r2SCAN+SOC run on Sc4ZrAg [P4/mmm], (001) biaxial strain, ε = +1.6% finished: calculated energy gap = 0.00 eV